Calculated properties

r²SCAN gives Pt2CuGa (I4/mmm) an average volume per atom of 13.9 Å3/atom. r²SCAN gives Ca2Hg2Po (P-3m1) a plasma frequency anisotropy ωp,mid/ωp,min of 8.7. r²SCAN, averaged at 300 K gives PbSiO3 (P2/c) an average hole effective mass of 2.78 mₑ. r²SCAN gives La6In2C (Fm-3m) a largest local moment of 0.06 μ_B, a magnetization of 0.06 T and an abs(P(EF)) of 13 %. r²SCANh gives actinium chloride (P63/m) an E_form of -2.93 eV per atom. optB86b-vdW gives Li4Bi2Te (I4/mmm) a magnetic moment of 0.00 μ_B/atom. r²SCAN+rVV10 predicts that calcium tantalum oxynitride (P212121) has an average volume per atom of 12.2 Å3/atom. r²SCAN+rVV10 predicts that Na2SnCl4 (Cmmm) has a density ρ of 2.81 g/cc, a signed distance to the hull of all other phases (positive above) of 57 meV atom⁻¹ and an E_coh of 3.26 eV per atom. r²SCAN+rVV10 gives Na3DyCl6 (P21/c) (remark: without LO-TO splitting) a highest phonon wavenumber at q = 0 (without LO–TO splitting) of 279 cm^-1. r²SCAN gives Ir2Pt3Al2P (P-42m) a r.m.s. velocity on the Fermi surface of 2.72 10⁵ m/s. r²SCAN+rVV10 gives Mn2TiS6 (P-3m1) a density ρ of 3.47 g/cc, a signed distance to the hull of all other phases (positive above) of 1 meV atom⁻¹ and an E_coh of 4.40 eV per atom. r²SCAN predicts that TiSnO4 (P2/c) has an optical permittivity ε_opt of 5.28, a min. optical phonon freq. (Γ point) of 143 cm^-1 and a max. Gamma-point phonon frequency (incl. LO/TO splitting) of 792 cm^-1. r²SCAN with independent particles and r²SCAN's gap gives Ba2SiH6 (P3m1) an IPA optical dielectric constant of 4.49 and a difference in optical absorption threshold between polarizations of 0.42 eV. r²SCAN gives UW4C4 (P4/m) an attenuation length at a wavelength of 30.4 nm from time-dependent DFT of 16.6 nm, an attenuation length at a wavelength of 58.4 nm from time-dependent DFT of 5.9 nm, a TDDFT reflectance at 30.4 nm of 0.70 % and a TDDFT reflectance at 58.4 nm of 25.7 %. HSE06 predicts that GaAl(BO3)2 (R-3) has a theoretical E_gap of 7.06 eV. r²SCAN gives rock-salt HfN (Fm-3m) a density ρ of 13.80 g/cc, a signed distance to the hull of all other phases (positive above) of 39 meV atom⁻¹, an E_coh of 7.45 eV per atom and a Fermi-level density of states of 0.30 per eV per atom. Experiment gives HfN (Fm-3m) a density of 13.8 g/cm³ (NaCl type, X-ray density) and a cohesive energy of 8.03 eV per atom (NaCl type). r²SCAN, of the electrons alone gives RbLuS2 (R-3m) a birefringence magnitude of 0.213 and a refraction index of 2.138. r²SCAN gives ZrNbO3(PO4) (P-3) (remark: without LO-TO splitting) a highest phonon wavenumber at q = 0 (without LO–TO splitting) of 1148 cm^-1. r²SCAN gives Cs2MgSe2 (Ibam) a magnetic moment of 0.00 μ_B/atom. r²SCAN+rVV10 gives RbPtH (P4/mmm) a magnetic moment of 0.00 μ_B/atom. optB86b-vdW gives MoReO2Br4 (Cm) an E_form of -0.95 eV per atom. r²SCAN gives TlAlTiO4 (Imm2) an E_form of -2.74 eV per atom. r²SCAN predicts that half-Heusler ZrRuSb has a logarithmic average phonon frequency ω_log in r2SCAN of 14.9 meV, a clean-limit London penetration depth (r2SCAN) of 66 nm, a clean-limit coherence length (r2SCAN) of 31 nm, a relative spread of the superconducting gap Δk across the Fermi surface in r2SCAN of 21 % and a r2SCAN product λ⟨ω²⟩ of EPC constant and mean square phonon frequency of 241 meV². r²SCAN predicts that FeRuP4 (P21/c) has a density ρ of 5.70 g/cc, a signed distance to the hull of all other phases (positive above) of 29 meV atom⁻¹ and an E_coh of 4.62 eV per atom. HSE06 gives Ca3Ta4O12F2 (R-3m) an E_form of -3.25 eV per atom. r²SCAN+rVV10 fit to orders, mean field gives CrTeI (I41md) (transition: Curie) a mean-field Curie temperature from energy mapping of 523 K. r²SCAN gives MoO3·2H2O (Cm) an E_form of -1.45 eV per atom. As measured, H2MoO4(H2O) (yellow, P21/c) has a formation enthalpy of -1359.8 kJ/mol. r²SCAN+rVV10 predicts that Ba3Ge3H2 (C2/m) (wavelength: 633, thickness: 10) has a smallest principal value of ħω_p of 0.17 eV, a spectral width of the transparent region above the lowest plasmon frequency of 0.00 eV, a 633 nm reflectivity of 29 %, a plasmonic quality factor −ε1/ε2 at 633 nm of 0.00, a CIE L* of 64 and an a* value of -2. r²SCAN predicts that MnRh2H (I-4m2) has a largest local moment of 3.63 μ_B, a magnetization of 0.00 T, an abs(P(EF)) of 0.0 % and an energy advantage of parallel spin alignment over the best alternative arrangement of -175 meV per magnetic atom. r²SCAN+rVV10 predicts that Tl2IBr (Cmcm) has a density ρ of 6.88 g/cc, a signed distance to the hull of all other phases (positive above) of 34 meV atom⁻¹ and an E_coh of 2.72 eV per atom. r²SCAN+rVV10 predicts that barium hexaselenohypodiphosphate (P21/c) has a magnetic moment of 0.00 μ_B/atom. DD-r²SCANH with spin-orbit coupling gives tetragonal zirconia a smallest vertical gap relative to the band gap Eg, both from DD-r2SCANH of 0.08 eV.